Relaxed structures from a DFT study of these cases:
- an O vacancy with added H and F near the interface of nitrided SiO2 on the polar faces of 4H-SiC
- an O vacancy near the interface of nitrided SiO2 on the polar faces of 4H-SiC

They can include metastable forms and reference structures, such as a clean host or a free molecule. Learned potentials proposed many of the starting structures, and made any amorphous part.

A periodic cell (C83FH4N13O61Si122), relaxed in r2SCAN:
284
Lattice="11.0972 0 0 -0.4268 11.089 0 -0.4669 -0.38 26.8402" pbc="T T T"
C 7.994 0.708 0.536
C 2.036 2.058 0.721
C 3.295 7.289 0.69
C 0.214 7.947 0.672
C 10.139 2.935 0.797
C 6.345 6.52 0.756
N 5.012 1.385 0.924
C 1.23 5.062 0.874
N 8.382 8.793 0.881
N 5.411 9.574 0.864
N 2.458 10.256 0.943
N 10.552 10.975 0.898
N 7.104 3.616 0.966
N 4.201 4.29 0.978
N 9.261 5.827 0.998
Si 7.11 10.016 1.248
Si 9.735 1.138 1.308
Si 6.689 1.91 1.345
Si 5.033 7.861 1.278
Si 2.001 8.556 1.321
Si 10.053 9.293 1.288
Si 1.584 0.328 1.367
Si 3.765 2.595 1.365
Si 0.774 3.335 1.427
Si 8.787 4.141 1.423
Si 5.85 4.784 1.438
Si 2.955 5.521 1.433
Si 8.057 7.082 1.395
Si 4.146 10.767 1.361
Si -0.148 6.254 1.462
C 9.689 1.145 3.213
C 6.716 1.871 3.239
C 4.998 7.787 3.196
C 1.997 8.509 3.223
C 10.132 9.251 3.205
C 7.135 10.043 3.18
C 4.148 10.747 3.249
C 1.583 0.39 3.254
C 3.718 2.604 3.261
C 0.752 3.345 3.293
C 8.839 4.101 3.293
C 5.862 4.841 3.303
C 2.89 5.577 3.298
C -0.113 6.302 3.314
C 7.986 7.07 3.272
Si 8.843 10.5 3.843
Si 6.282 0.155 3.875
Si 3.292 0.884 3.893
Si 0.305 1.618 3.886
Si 8.413 2.368 3.886
Si 5.432 3.104 3.898
Si 2.46 3.843 3.914
Si 10.553 4.576 3.919
Si 7.564 5.343 3.917
Si 4.59 6.079 3.904
Si 1.597 6.802 3.905
Si 9.695 7.553 3.901
Si 6.705 8.313 3.853
Si 3.714 9.021 3.86
Si 0.727 9.751 3.872
C 6.279 0.161 5.779
C 3.293 0.896 5.788
C 0.304 1.63 5.778
C 8.416 2.374 5.781
C 5.436 3.116 5.788
C 2.452 3.857 5.797
C 10.554 4.593 5.799
C 7.562 5.349 5.798
C 4.585 6.088 5.792
C 1.593 6.816 5.795
C 9.692 7.562 5.788
C 6.698 8.307 5.764
C 3.714 9.028 5.771
C 0.73 9.759 5.772
C 8.839 10.503 5.752
Si 1.584 0.394 6.399
Si 9.693 1.134 6.391
Si 6.71 1.884 6.412
Si 3.731 2.624 6.41
Si 0.74 3.36 6.406
Si 8.837 4.109 6.401
Si 5.856 4.85 6.416
Si 2.88 5.589 6.412
Si -0.123 6.331 6.404
Si 7.981 7.077 6.41
Si 4.998 7.811 6.413
Si 2.011 8.539 6.42
Si 10.121 9.283 6.409
Si 7.131 10.024 6.402
Si 4.144 10.754 6.411
C 1.586 0.398 8.283
C 9.691 1.137 8.273
C 6.708 1.896 8.304
C 3.735 2.636 8.29
C 0.739 3.37 8.288
C 8.83 4.124 8.274
C 5.848 4.857 8.305
C 2.879 5.597 8.293
C -0.129 6.346 8.281
C 7.98 7.084 8.303
C 4.993 7.814 8.308
C 2.008 8.547 8.322
C 10.121 9.296 8.306
C 7.128 10.03 8.3
C 4.141 10.761 8.311
Si -0.116 -0.069 8.939
Si 7.989 0.665 8.933
Si 4.999 1.401 8.94
Si 2.036 2.113 8.889
Si 10.096 2.872 8.863
Si 7.13 3.63 8.926
Si 4.145 4.362 8.945
Si 1.164 5.132 8.888
Si 9.27 5.849 8.917
Si 6.272 6.584 8.94
Si 8.414 8.811 8.938
Si 5.421 9.531 8.948
Si 3.289 7.316 8.957
Si 0.294 8.06 8.952
Si 2.433 10.271 8.959
C 10.086 2.88 10.714
C 7.988 0.68 10.835
C 4.993 1.409 10.839
C 2.044 2.11 10.752
C 7.136 3.646 10.818
C 1.162 5.151 10.751
C 9.273 5.863 10.811
C 6.272 6.591 10.838
C 8.414 8.829 10.834
C -0.111 -0.05 10.853
C 4.143 4.371 10.854
C 3.278 7.315 10.867
C 0.28 8.068 10.864
C 5.415 9.528 10.853
C 2.426 10.274 10.877
Si 0.732 3.378 11.153
Si 9.706 1.192 11.449
Si 6.699 1.924 11.435
Si 8.867 4.132 11.4
Si 7.988 7.099 11.432
Si 1.59 0.439 11.516
Si 3.703 2.644 11.466
Si 5.86 4.868 11.474
Si 2.841 5.585 11.49
Si -0.124 6.327 11.484
Si 4.983 7.797 11.501
Si 1.985 8.542 11.5
Si 10.116 9.328 11.491
Si 7.12 10.047 11.461
Si 4.144 10.77 11.48
C 0.732 3.373 12.879
C 6.689 1.949 13.311
C 8.905 4.141 13.289
C 7.991 7.116 13.297
C 7.111 10.063 13.349
C 9.712 1.231 13.376
C 3.686 2.66 13.377
C 5.895 4.884 13.389
C 2.818 5.552 13.426
C -0.134 6.31 13.441
C 4.962 7.772 13.428
C 1.966 8.537 13.388
C 10.104 9.368 13.406
C 4.151 10.765 13.377
C 1.59 0.465 13.516
Si 8.404 2.468 13.847
Si 0.358 1.895 13.92
Si 2.209 3.789 13.894
Si -0.38 4.443 13.885
Si 7.652 5.39 13.908
Si 6.286 0.228 13.965
Si 3.339 0.937 14.021
Si 5.417 3.184 13.993
Si 9.665 7.634 13.97
Si 6.693 8.316 13.975
Si 3.681 9.034 13.958
Si 8.787 10.606 13.982
Si 4.541 6.009 14.062
Si 1.559 6.78 14.088
Si 0.712 9.789 14.098
C 0.725 3.365 15.2
F 8.425 2.653 15.435
O 7.915 5.505 15.527
H 6.708 8.313 15.457
O 3.657 1.018 15.643
O 3.47 8.969 15.585
O 8.539 10.732 15.617
N 6.343 0.496 15.693
O 4.516 5.707 15.702
N 9.475 7.816 15.684
N 5.376 3.151 15.752
N 0.724 9.455 15.85
N 1.608 6.819 15.869
Si 5.082 1.514 16.296
H 0.708 3.345 16.29
Si 2.119 8.453 16.329
Si 8.935 6.366 16.444
Si 7.829 0.353 16.582
Si 4.973 4.52 16.74
O 10.302 5.476 16.7
Si 10.455 8.801 16.72
H 8.426 1.532 17.21
Si 0.572 6.264 17.171
O 6.07 5.2 17.725
O 0.003 7.691 17.73
O 3.882 3.915 17.83
O 8.153 6.81 17.764
O 4.94 1.534 17.913
O 2.574 8.401 17.863
O 9.734 9.692 17.865
O 6.924 10.637 17.894
O 1.116 5.623 18.583
Si 6.843 6.33 18.576
Si 3.967 2.562 18.741
O 0.265 0.616 18.867
O 2.502 1.907 18.915
O 5.922 7.625 18.896
Si 9.977 10.454 19.267
Si 7.442 0.024 19.436
Si 2.383 8.767 19.416
O 2.067 10.356 19.442
Si 1.717 0.688 19.59
O 8.976 -0.246 19.85
O 7.307 1.584 19.928
O 7.427 5.689 19.927
Si 0.625 6.287 20.023
O 5.856 10.161 20.041
O 10.099 6.07 20.128
O 1.281 7.783 20.091
Si 5.389 8.602 20.075
O 4.527 2.754 20.233
O 3.788 8.529 20.162
O -0.402 9.792 20.599
O 8.894 3.715 20.774
Si 8.771 5.352 20.754
O 1.416 0.843 21.192
Si 7.849 2.525 21.171
O 1.188 5.578 21.375
O 6.016 8.077 21.467
Si 5.095 2.552 21.727
O 6.538 3.282 21.77
Si 0.202 10.655 21.857
O 5.422 1.017 22.163
O 8.533 5.95 22.234
O 7.698 10.075 22.173
O 8.503 1.591 22.326
Si 6.59 9.002 22.66
O 10.515 0.019 22.806
O 4.009 3.094 22.776
O 1.258 9.878 22.811
Si 8.925 0.156 22.946
Si 1.291 5.727 22.978
O 2.345 6.867 23.425
O 5.398 9.804 23.39
O 1.821 4.318 23.541
Si 7.717 6.423 23.531
Si 5.294 0.222 23.568
O 7.328 7.981 23.629
O 6.374 5.531 23.688
O -0.097 6.097 23.714
O 3.728 0.175 23.876
Si 3.174 3.615 24.046
Si 2.046 10.311 24.167
O 8.532 -0.052 24.521
O 4.593 7.252 24.643
O 6.112 0.929 24.799
O 4.155 4.634 24.826
Si 5.277 5.79 24.835
O 8.633 6.319 24.836
Si 2.999 7.469 24.767
O 2.588 9.003 24.919
O 2.647 2.474 25.059
Si 10.162 5.986 25.096
O 1.53 0.069 25.159
O -0.05 2.063 25.209
O 8.313 2.338 25.308
Si 7.593 0.862 25.489
O 10.109 4.403 25.473
Si 1.433 1.598 25.689
Si 9.77 2.863 25.816
O 2.542 6.671 26.115
O -0.296 7.131 26.1
O 6.115 5.846 26.209
H 0.818 4.684 26.626

A periodic cell (C83FH4N13O61Si122, charge +1, net moment 1 μB), relaxed in r2SCAN:
284
Lattice="11.0972 0 0 -0.4268 11.089 0 -0.4669 -0.38 26.8402" pbc="T T T"
C 7.987 0.694 0.539
C 2.028 2.048 0.706
C 6.341 6.502 0.745
C 3.287 7.276 0.683
C 0.212 7.936 0.678
C 10.133 2.928 0.79
N 5.006 1.364 0.916
C 1.218 5.045 0.856
N 8.377 8.774 0.877
N 5.407 9.554 0.857
N 2.451 10.236 0.934
N 10.545 10.958 0.889
N 7.096 3.594 0.965
N 4.195 4.271 0.964
N 9.253 5.81 0.999
Si 7.106 9.995 1.238
Si 1.579 0.311 1.346
Si 9.731 1.123 1.295
Si 6.681 1.889 1.341
Si 3.758 2.575 1.348
Si 5.029 7.84 1.266
Si 1.996 8.538 1.322
Si 10.049 9.275 1.281
Si 4.14 10.744 1.348
Si 0.767 3.319 1.415
Si 8.779 4.122 1.418
Si 5.843 4.764 1.423
Si 2.946 5.503 1.413
Si 8.051 7.063 1.388
Si -0.155 6.237 1.454
C 1.58 0.363 3.24
C 9.687 1.118 3.204
C 6.71 1.841 3.234
C 3.714 2.576 3.248
C 4.995 7.759 3.187
C 1.994 8.482 3.223
C 10.129 9.223 3.2
C 7.131 10.012 3.174
C 4.143 10.717 3.239
C 0.748 3.319 3.284
C 8.833 4.073 3.289
C 5.857 4.813 3.293
C 2.883 5.55 3.284
C -0.117 6.272 3.308
C 7.982 7.042 3.268
Si 6.701 8.281 3.844
Si 3.711 8.99 3.85
Si 8.84 10.469 3.828
Si 6.278 0.122 3.86
Si 3.289 0.854 3.877
Si 0.303 1.589 3.869
Si 8.409 2.336 3.871
Si 5.426 3.074 3.883
Si 2.457 3.815 3.897
Si 10.55 4.546 3.906
Si 7.559 5.314 3.904
Si 4.583 6.049 3.888
Si 1.592 6.771 3.895
Si 9.692 7.522 3.891
Si 0.724 9.724 3.861
C 8.839 10.458 5.74
C 6.277 0.115 5.766
C 3.293 0.857 5.777
C 0.304 1.591 5.766
C 8.414 2.331 5.769
C 5.433 3.076 5.777
C 2.453 3.819 5.784
C 10.552 4.552 5.791
C 7.559 5.307 5.79
C 4.578 6.049 5.78
C 1.587 6.774 5.792
C 9.691 7.518 5.784
C 6.698 8.262 5.761
C 3.711 8.985 5.764
C 0.729 9.721 5.766
Si 1.586 0.356 6.384
Si 9.693 1.087 6.365
Si 6.706 1.836 6.384
Si 3.728 2.584 6.396
Si 0.744 3.32 6.384
Si 8.835 4.065 6.378
Si 5.849 4.81 6.392
Si 2.876 5.547 6.401
Si -0.126 6.285 6.397
Si 7.982 7.031 6.4
Si 4.996 7.767 6.401
Si 2.008 8.496 6.408
Si 10.121 9.239 6.395
Si 7.132 9.978 6.386
Si 4.142 10.71 6.393
C 1.59 0.354 8.275
C 9.695 1.077 8.25
C 6.703 1.833 8.28
C 3.732 2.589 8.285
C 0.748 3.324 8.271
C 8.828 4.062 8.264
C 5.842 4.812 8.285
C 2.877 5.547 8.289
C -0.132 6.287 8.288
C 7.986 7.023 8.307
C 4.995 7.76 8.3
C 2.004 8.493 8.315
C 10.123 9.237 8.298
C 7.132 9.972 8.29
C 4.14 10.706 8.296
Si 10.118 2.807 8.807
Si 7.991 0.607 8.904
Si 4.991 1.344 8.914
Si 2.034 2.069 8.887
Si 7.107 3.568 8.865
Si 4.145 4.315 8.935
Si 1.167 5.078 8.889
Si 9.271 5.781 8.909
Si 6.275 6.531 8.929
Si 3.289 7.265 8.944
Si 8.419 8.751 8.931
Si 5.423 9.478 8.93
Si 2.431 10.217 8.941
Si -0.534 10.959 8.913
Si 0.293 8 8.95
C 10.124 2.786 10.664
C -0.093 -0.126 10.825
C 7.997 0.618 10.814
C 4.98 1.343 10.815
C 2.039 2.073 10.767
C 7.084 3.563 10.764
C 1.168 5.092 10.761
C 6.283 6.531 10.834
C 8.424 8.75 10.833
C 5.42 9.472 10.836
C 4.155 4.324 10.854
C 9.268 5.743 10.862
C 3.281 7.261 10.853
C 0.274 7.985 10.871
C 2.422 10.214 10.858
Si 0.732 3.337 11.19
Si 8.826 3.963 11.192
Si 9.734 1.107 11.394
Si 6.678 1.84 11.392
Si 7.994 7.017 11.447
Si 7.128 9.978 11.438
Si 1.6 0.386 11.499
Si 3.714 2.597 11.456
Si 5.868 4.823 11.476
Si 2.852 5.537 11.489
Si -0.117 6.242 11.526
Si 4.986 7.741 11.478
Si 1.985 8.481 11.486
Si 10.126 9.261 11.479
Si 4.138 10.707 11.451
C 0.679 3.365 12.928
C 9.759 1.192 13.323
C 6.701 1.903 13.291
C 8.031 7.042 13.309
C 7.128 10.011 13.328
C 4.155 10.72 13.341
C 3.715 2.622 13.364
C 5.942 4.837 13.399
C 2.837 5.51 13.431
C 4.974 7.72 13.395
C 1.979 8.49 13.371
C 10.124 9.341 13.391
C 1.613 0.429 13.493
Si 8.455 2.464 13.507
C -0.129 6.252 13.492
Si 6.282 0.16 13.93
Si 0.401 1.853 13.929
Si 2.245 3.743 13.893
Si 6.702 8.255 13.942
Si 3.698 8.985 13.929
Si 8.801 10.585 13.946
Si 3.361 0.9 14.007
Si 5.445 3.147 14.002
Si 9.686 7.62 13.996
Si -0.304 4.407 14.119
Si 7.628 5.399 14.104
Si 4.563 5.967 14.058
Si 1.576 6.745 14.098
Si 0.741 9.758 14.074
C 8.932 4.017 14.322
C 0.884 3.302 15.259
H 8.832 3.831 15.405
H 6.679 8.244 15.403
O 3.675 1.014 15.625
O 3.511 8.924 15.553
O 8.56 10.853 15.564
N 6.282 0.36 15.666
O 4.563 5.663 15.693
O 7.682 5.815 15.692
N 9.466 7.918 15.698
N 5.469 3.111 15.764
N 0.78 9.462 15.82
N 1.608 6.811 15.875
Si 5.102 1.476 16.305
H 0.962 3.252 16.346
Si 2.156 8.442 16.313
Si 7.662 -0.163 16.519
Si 8.88 6.529 16.527
O 10.236 5.564 16.675
Si -0.591 8.874 16.712
Si 5.05 4.512 16.758
F 7.045 9.474 17.11
Si 0.543 6.303 17.177
O 0.01 7.748 17.726
O 7.794 0.827 17.774
O 3.942 3.914 17.817
O 6.117 5.219 17.764
O 2.618 8.413 17.838
O 9.827 9.831 17.816
O 4.927 1.507 17.914
O 8.19 6.928 17.901
O 1.082 5.672 18.587
Si 6.828 6.405 18.615
Si 4.02 2.585 18.761
O 5.845 7.673 18.813
O 0.233 0.782 18.924
O 2.533 2.002 18.974
Si 7.574 0.407 19.338
O 1.984 10.433 19.29
Si 10.003 10.555 19.253
Si 2.425 8.878 19.366
O 5.964 10.385 19.476
Si 1.713 0.778 19.594
O 8.966 -0.242 19.79
Si 5.467 8.866 19.848
O 7.402 5.804 19.991
Si 0.644 6.388 20.027
O 7.428 1.791 20.142
O 10.108 6.241 20.123
O 1.385 7.851 20.079
O 3.87 8.85 20.074
O 4.657 2.805 20.217
O -0.388 9.859 20.571
Si 8.787 5.546 20.79
O 8.932 3.923 20.92
O 1.482 0.858 21.208
O 6.162 8.442 21.236
Si 7.919 2.738 21.376
O 1.177 5.659 21.377
Si 5.13 2.62 21.751
O 6.541 3.399 21.935
Si 0.221 10.691 21.852
O 5.446 1.078 22.167
O 8.578 6.192 22.243
O 7.61 10.41 22.169
O 8.639 1.837 22.513
Si 6.604 9.216 22.567
O 3.963 3.114 22.735
O 10.534 0.078 22.785
O 1.253 9.888 22.809
Si 8.971 0.33 23.01
Si 1.285 5.784 22.984
O 5.328 9.838 23.327
O 2.342 6.92 23.432
O 1.819 4.373 23.533
Si 7.726 6.625 23.524
O 7.34 8.181 23.521
Si 5.273 0.264 23.558
O 6.397 5.71 23.66
O -0.107 6.131 23.72
O 3.706 0.234 23.865
Si 3.17 3.659 24.024
Si 2.037 10.349 24.16
O 8.604 0.013 24.573
O 4.587 7.309 24.691
O 6.121 0.916 24.798
O 4.192 4.672 24.763
Si 5.291 5.852 24.818
O 8.631 6.513 24.838
Si 2.99 7.516 24.78
O 2.584 9.054 24.931
O 1.504 0.117 25.13
O 2.638 2.532 25.058
Si 10.131 6.042 25.088
O -0.059 2.14 25.197
O 8.268 2.376 25.346
Si 7.591 0.879 25.511
O 10.003 4.459 25.454
Si 1.42 1.643 25.669
Si 9.739 2.905 25.81
O 2.523 6.69 26.108
O -0.276 7.135 26.11
O 6.125 5.842 26.198
H 0.795 4.671 26.606

A periodic cell (C83FH4N13O61Si122, charge +1, net moment 1 μB), relaxed in r2SCAN:
284
Lattice="11.0972 0 0 -0.4268 11.089 0 -0.4669 -0.38 26.8402" pbc="T T T"
C 7.986 0.707 0.549
C 2.028 2.063 0.716
C 3.287 7.292 0.693
C 0.21 7.951 0.684
C 10.132 2.943 0.799
C 6.342 6.518 0.754
N 5.005 1.382 0.927
C 1.217 5.061 0.868
N 8.375 8.791 0.889
N 5.406 9.571 0.868
N 2.45 10.254 0.945
N 10.544 10.975 0.901
N 7.095 3.611 0.975
N 4.194 4.288 0.976
N 9.251 5.827 1.009
Si 9.729 1.14 1.306
Si 5.028 7.857 1.275
Si 1.994 8.555 1.329
Si 10.047 9.293 1.291
Si 7.104 10.013 1.25
Si 1.577 0.329 1.357
Si 6.681 1.906 1.35
Si 3.757 2.592 1.36
Si 0.765 3.335 1.425
Si 8.778 4.139 1.427
Si 5.843 4.781 1.434
Si 2.945 5.519 1.425
Si 8.05 7.08 1.4
Si 4.139 10.762 1.359
Si -0.157 6.253 1.463
C 9.683 1.138 3.216
C 6.708 1.861 3.246
C 4.993 7.777 3.197
C 1.992 8.502 3.231
C 10.125 9.244 3.212
C 7.128 10.033 3.186
C 1.577 0.383 3.252
C 3.712 2.596 3.262
C 0.745 3.338 3.296
C 8.831 4.092 3.3
C 5.855 4.832 3.305
C 2.882 5.568 3.296
C -0.119 6.292 3.318
C 7.98 7.061 3.279
C 4.141 10.738 3.251
Si 8.836 10.492 3.841
Si 6.275 0.144 3.874
Si 3.286 0.874 3.888
Si 0.299 1.609 3.882
Si 8.406 2.357 3.886
Si 5.424 3.093 3.896
Si 2.453 3.833 3.91
Si 10.546 4.566 3.918
Si 7.557 5.332 3.917
Si 4.583 6.068 3.901
Si 1.591 6.791 3.903
Si 9.69 7.543 3.9
Si 6.698 8.302 3.854
Si 3.71 9.01 3.858
Si 0.721 9.744 3.87
C 6.274 0.142 5.78
C 3.288 0.878 5.79
C 0.297 1.613 5.782
C 8.409 2.355 5.785
C 5.428 3.097 5.793
C 2.445 3.839 5.801
C 10.547 4.574 5.804
C 7.556 5.329 5.803
C 4.578 6.068 5.794
C 1.587 6.796 5.798
C 9.688 7.543 5.793
C 6.693 8.288 5.767
C 3.71 9.009 5.771
C 0.726 9.744 5.776
C 8.834 10.486 5.755
Si 1.58 0.378 6.394
Si 9.686 1.115 6.388
Si 6.704 1.862 6.41
Si 3.723 2.604 6.407
Si 0.733 3.341 6.4
Si 8.83 4.087 6.399
Si 5.849 4.829 6.414
Si 2.873 5.569 6.408
Si -0.128 6.31 6.401
Si 7.976 7.056 6.408
Si 4.993 7.79 6.409
Si 2.007 8.52 6.413
Si 10.116 9.265 6.404
Si 7.126 10.003 6.399
Si 4.14 10.733 6.406
C 1.581 0.376 8.291
C 9.686 1.111 8.28
C 6.703 1.866 8.306
C 3.727 2.609 8.301
C 0.731 3.345 8.296
C 8.825 4.093 8.282
C 5.845 4.827 8.307
C 2.874 5.568 8.298
C -0.133 6.316 8.288
C 7.978 7.053 8.305
C 4.99 7.784 8.306
C 2.004 8.52 8.316
C 10.117 9.269 8.304
C 7.125 10.001 8.299
C 4.138 10.733 8.309
Si -0.122 -0.1 8.934
Si 7.981 0.633 8.932
Si 4.997 1.369 8.938
Si 2.027 2.091 8.884
Si 10.088 2.843 8.858
Si 7.124 3.596 8.929
Si 4.145 4.335 8.944
Si 1.16 5.104 8.88
Si 9.264 5.816 8.918
Si 6.27 6.553 8.935
Si 3.286 7.289 8.947
Si 0.291 8.034 8.943
Si 8.409 8.78 8.932
Si 5.418 9.5 8.94
Si 2.43 10.241 8.949
C 10.083 2.842 10.732
C -0.113 -0.087 10.848
C 7.985 0.638 10.836
C 4.992 1.371 10.838
C 2.036 2.083 10.784
C 7.132 3.599 10.828
C 1.16 5.112 10.768
C 9.271 5.811 10.819
C 6.273 6.55 10.834
C 8.413 8.787 10.829
C 5.411 9.489 10.844
C 4.146 4.336 10.857
C 3.274 7.278 10.855
C 0.278 8.031 10.855
C 2.422 10.235 10.863
Si 0.714 3.353 11.116
Si 9.698 1.143 11.446
Si 8.851 4.082 11.417
Si 7.989 7.055 11.423
Si 1.588 0.387 11.507
Si 6.7 1.876 11.452
Si 3.719 2.611 11.467
Si 5.867 4.83 11.477
Si 2.853 5.554 11.487
Si -0.131 6.3 11.474
Si 4.981 7.755 11.484
Si 1.984 8.502 11.487
Si 10.113 9.287 11.479
Si 7.116 10 11.454
Si 4.138 10.729 11.462
C 0.756 3.315 12.901
C 6.688 1.879 13.33
C 8.9 4.065 13.32
C 8.005 7.059 13.283
C 7.109 10.003 13.345
C 4.137 10.715 13.347
C 9.721 1.175 13.36
C 3.706 2.614 13.377
C 5.911 4.832 13.393
C 2.829 5.512 13.426
C -0.126 6.27 13.434
C 4.96 7.719 13.402
C 1.969 8.486 13.372
C 10.11 9.324 13.39
C 1.603 0.409 13.498
Si -0.419 4.437 13.847
Si 6.259 0.153 13.945
Si 0.355 1.786 13.885
Si 2.269 3.751 13.873
Si 7.666 5.343 13.918
Si 6.693 8.242 13.944
Si 3.686 8.986 13.932
Si 3.348 0.889 14.018
Si 8.402 2.376 13.958
Si 5.443 3.129 14.006
Si 9.667 7.6 13.963
Si 8.792 10.558 13.959
Si 4.561 5.963 14.06
Si 1.573 6.742 14.093
Si 0.721 9.736 14.081
C 0.734 3.304 15.087
H 8.409 2.422 15.438
H 6.7 8.162 15.41
O 7.973 5.449 15.53
O 3.655 0.998 15.636
O 3.494 8.944 15.555
O 8.551 10.76 15.583
N 6.261 0.327 15.686
O 4.551 5.651 15.693
N 9.502 7.79 15.675
N 5.433 3.089 15.763
N 0.745 9.431 15.824
N 1.637 6.801 15.868
H 0.647 3.338 16.179
Si 5.089 1.455 16.313
Si 2.146 8.443 16.312
Si 8.984 6.332 16.444
Si 7.647 -0.201 16.528
Si 5.036 4.485 16.745
O 10.365 5.453 16.689
Si -0.616 8.79 16.711
F 7.005 9.436 17.113
Si 0.614 6.265 17.19
O 6.137 5.179 17.713
O 0.026 7.692 17.728
O 7.803 0.787 17.782
O 3.935 3.909 17.825
O 8.215 6.777 17.76
O 2.603 8.425 17.836
O 9.781 9.724 17.829
O 4.921 1.498 17.923
O 1.162 5.659 18.608
Si 6.878 6.345 18.557
O 0.294 0.673 18.844
Si 4.018 2.579 18.769
O 5.938 7.64 18.786
O 2.534 1.989 18.984
Si 10.022 10.494 19.234
Si 7.604 0.387 19.349
Si 2.47 8.855 19.38
O 2.079 10.423 19.376
O 6.01 10.346 19.492
Si 1.735 0.745 19.591
O 9.014 -0.222 19.803
Si 5.529 8.814 19.831
O 7.46 5.768 19.938
Si 0.689 6.372 20.038
O 3.932 8.764 20.041
O 7.44 1.774 20.148
O 10.151 6.215 20.123
O 1.421 7.838 20.094
O 4.656 2.81 20.223
O -0.369 9.816 20.564
Si 8.82 5.527 20.78
O 8.958 3.906 20.937
O 1.429 0.862 21.191
O 6.204 8.395 21.231
Si 7.933 2.724 21.38
O 1.208 5.646 21.393
Si 5.14 2.623 21.755
Si 0.214 10.671 21.843
O 6.556 3.395 21.931
O 5.45 1.08 22.165
O 8.572 6.198 22.219
O 7.598 10.408 22.168
O 8.649 1.824 22.522
Si 6.605 9.201 22.558
O 3.982 3.124 22.749
O 10.526 0.035 22.785
O 1.265 9.897 22.805
Si 8.969 0.314 23.012
Si 1.302 5.782 22.999
O 5.314 9.824 23.294
O 2.353 6.925 23.444
Si 5.277 0.254 23.548
Si 7.732 6.627 23.511
O 7.345 8.183 23.529
O 1.834 4.375 23.559
O 6.401 5.715 23.663
O -0.095 6.13 23.727
O 3.713 0.238 23.866
Si 3.189 3.662 24.04
Si 2.04 10.357 24.16
O 8.61 0.005 24.579
O 4.594 7.318 24.706
O 6.13 0.894 24.792
O 4.207 4.677 24.782
Si 5.302 5.861 24.827
O 8.64 6.511 24.823
Si 2.997 7.526 24.79
O 2.584 9.063 24.936
O 1.509 0.126 25.132
O 2.653 2.533 25.072
Si 10.137 6.047 25.092
O -0.053 2.15 25.207
O 8.273 2.372 25.351
Si 7.596 0.874 25.513
O 10.004 4.466 25.466
Si 1.427 1.651 25.677
Si 9.741 2.91 25.817
O 2.524 6.703 26.119
O -0.282 7.146 26.117
O 6.137 5.858 26.208
H 0.795 4.686 26.618
